amorphous In-Ga-Zn oxide (In:Ga:Zn = 1:3:6), O atom (of a hydroxyl; neighbours Ga at 1.93 Å (which has 5 O), Zn at 1.93 Å (4 O); H at 0.966 Å; 0.97 Å from the defect) at interstitial H (charge -1; as a hydroxyl; nearest metals Zn at 2.4 Å, Ga at 2.4 Å, Zn at 2.6 Å, Ga at 2.9 Å and Zn at 3.2 Å) by r2SCAN meta-GGA (remark: not checked against measurements; a learned potential made the glass; it may ionize in a larger cell; metals trap two of the electrons, and in HSE06 such forms are almost never as stable as charge +1; without the cell's charged background, about 0.2 eV higher per unit of positive charge; with the core hole its sign may differ) → initial-state O 1s binding-energy shift (relative to its element's mean in the defect-free film) 0.38 eV, initial-state O 1s binding-energy shift (relative to the same atom without the defect) 0.63 eV